LAK on r2SCAN geometries run on In-Zn-O in the amorphous phase (In:Zn at. ratio 1:3), O atom (bonded to 4 Zn at 1.94 to 1.98 Å), pristine structure from quench run 1 (remark: such values missed their lab check; a learned potential made the glass) finished: oxygen-17 quadrupolar coupling C_Q = 2.89 MHz
rev-vdW-DF2 run on Co 6-mer on monolayer hexagonal BN, lowest-energy geometry found, no chemical reaction with the support (remark: the same calculation in r2SCAN+rVV10 missed its lab check) finished: energy released per atom when isolated adatoms aggregate into the cluster (positive if exothermic) = 2.38 eV, binding energy of one atom to the rest of the adsorbed cluster, relative to an isolated adatom (positive if bound) = 3.66 eV, energy per atom above the bulk-metal reference = 2.23 eV, mean adsorption energy per atom relative to free atoms (positive = exothermic) = 2.94 eV, splitting energy into 4-atom + 2-atom adsorbed clusters = 4.07 eV, splitting energy into 3-atom + 3-atom adsorbed clusters = 4.88 eV
dielectric-dependent range-separated hybrid r2SCAN run on Rh on Pd's site in free-standing monolayer PdS2 (pentagonal) (remark: such values missed their lab check) finished: (0/-1) defect level above the top of the valence band = 1.91 eV, (0/-1) defect level below the bottom of the conduction band = 0.85 eV, charge-state transition energy E(0/-1) on the absolute vacuum scale = -4.62 eV
r2SCAN+rVV10 run on hydroxylated β-Ga2O3(010) slab with initial terminal and bridging OH densities of 5.8 and 5.8 nm⁻², respectively, and Cl in place of 11.6 OH per nm², A = 1.37 nm² per surface cell (remark: a rebuilt layer, which a real surface needn't reach) finished: initial mean Bader charge of surface Ga later bonded to 1 added Cl = 1.99 e, average Bader charge on surface Ga atoms with 1 added Cl, after surface modification = 1.94 e, average initial length of the Ga–O back bonds left unbroken by the modification, for surface Ga atoms that bond to 1 added Cl = 1.912 angstrom, final mean length of surviving Ga–O back bonds at surface Ga coordinated by 1 added Cl = 1.897 angstrom
r2SCAN+rVV10 run on Si(100)-p(2×2) (clean, buckled dimers), surface Si atom (bonded to 3 Si, and to N of the adsorbate; 1.5 Å below the adsorbate-free surface's top heavy atom) beside reacted NF3 (split into N (on Si) and 3 × F (on Si)), surface coverage 0.85 nm⁻² (remark: other products may be lower) finished: minimum Si–Si bond length = 2.31 angstrom, d_max(Si–Si) = 2.47 angstrom, Si–N bond length to the adsorbate = 1.79 angstrom
r2SCAN ΔSCF on r2SCAN+rVV10 geometries run on O(2×2)/Ru(0001) surface with hcp-site O at 1/4 ML coverage, C atom (in C7H9; bonded to 2 H and 2 C) of the adsorbed product of the step Ru(EtCp)2 → Ru(EtCp)* + EtCp*, surface coverage 0.99 nm⁻² (remark: not checked against measurements; the product may have lower forms) finished: core-level C 1s binding-energy shift (relative to C bonded to 2 H and 2 C in gaseous Ru(EtCp)2, after adding the adsorbate-free surface's work function) = -0.35 eV, initial-state part of the C 1s shift (relative to C bonded to 2 H and 2 C in gaseous Ru(EtCp)2, after adding the adsorbate-free surface's work function) = 1.78 eV, final-state (screening) part of the C 1s shift (relative to C bonded to 2 H and 2 C in gaseous Ru(EtCp)2, after adding the adsorbate-free surface's work function) = -2.13 eV
hybrid DFT (HSE06) run on baddeleyite-type hafnia, boron dopant on a hafnium site (B(Hf)), charge +1, spin 1, about C1 symmetry, nucleus: O with 3 Hf at 2.07 to 2.12 Å, 2.85 Å from the atom with the most spin (remark: a lower, rearranged state exists) finished: ¹⁷O A-tensor eigenvalue of smallest magnitude = -1.29 MHz, ¹⁷O HFC principal value Aii (second largest in magnitude) = -2.78 MHz, principal component of A(¹⁷O) with the largest absolute value = -11.4 MHz, core-polarization contribution to the ¹⁷O isotropic hyperfine coupling constant = 3.10 MHz
harmonic transition-state theory on rev-vdW-DF2 run on the reaction Mo((CH3)3CNH)((CH3)3CN)(NH)* → Mo((CH3)3CN)(NH)* + (CH3)3CNH* on Mo/N-terminated β-Mo2N(001) (remark: this method missed its lab check on barriers; the program warned about an electronic state) finished: 200 °C forward rate constant, log10(k/s⁻¹) = 7.0, 300 °C forward rate constant, log10(k/s⁻¹) = 8.0, 400 °C forward rate constant, log10(k/s⁻¹) = 8.7, log10 of the backward rate constant in site⁻¹ s⁻¹ at 300 °C and unit coverages = 7.8
r2SCAN+rVV10 run on AlCl3/Nb(110), clean surface, molecularly adsorbed at 0.81 per nm² (remark: at best metastable, as a reacted form is lower in r2SCAN+rVV10) finished: E_def,surf = 0.21 eV, adsorbate contribution to the deformation energy = 0.86 eV, E_int between the deformed adsorbate and surface = -3.77 eV, nonlocal correlation contribution to the adsorption energy (dispersion) = -0.45 eV, change in vibrational zero-point energy (ZPE) due to adsorption = 0.00 eV, highest harmonic wavenumber of the adsorbate = 471 cm-1
HSE06 on r2SCAN geometries run on amorphous InGaZnO4, O atom (bonded to 1 Ga and 2 Zn; 2.51 Å from the defect) at an O vacancy (charge +2; the missing O was bonded to 2 In and 2 Zn; nearest metals Zn at 2.1 Å, In at 2.3 Å, In at 2.4 Å, Zn at 2.6 Å and Ga at 3.2 Å) (remark: such values missed their lab check; a learned potential made the glass) finished: oxygen-17 quadrupolar coupling C_Q = 5.70 MHz
r2SCAN+rVV10 run on Hf(OtBu)4 adsorbed on Mo(110), with half a layer of O in threefold hollows (2×1), coverage 0.55 per nm², intact (remark: not checked against measurements; at best metastable, as a reacted form is lower in r2SCAN+rVV10) finished: adsorption energy E_ads (negative = exothermic) = -1.69 eV
optB88-vdW//rev-vdW-DF2 run on Co(0001) with adsorbed CH3CCH2 (remark: the same calculation in rev-vdW-DF2 missed its lab check; some starts fell apart, so it may be short-lived) finished: formation energy relative to CH4(g) and H2(g) = 2.39 eV